With HISS, we obtain for the point defect Bi_Te in K₂Li₂SeTe (space group P4mm, no. 99) (1 out of 4) a calculated largest gap near E_F of 1.866 eV, a calculated ε(lowest unoccupied) − ε(highest occupied) of 0.000 eV, a total spin magnetic moment of the cell of 1 Bohr magnetons and a maximum local spin moment of 0.406 Bohr magnetons.